Calculated properties

| Formula | Symmetry | System | Method | Computed band gap [eV] |
|---|---|---|---|---|
| Mo2Ag2Cu | I4mm | +2.4% uniaxial strain along [001], other dimensions held | HISS | 0.00 |